Computed values

α-cristobalite SiO2(101) with 4.9 single silanols per nm², reaction O-AlEt2* + OH → O-AlEt(OH)* + Et (ligand's substitution by a radical; following O-H* + AlEt3 → O-AlEt2* + C2H6; the grafted Al is bonded to one O and one OH of the surface), 1.63 nm² cell | ωB97M-V//r2SCAN+rVV10 (remark: not checked against measurements; the surface has already gained unpaired spins) | activation barrier (from the adsorbed state): -0.03 eV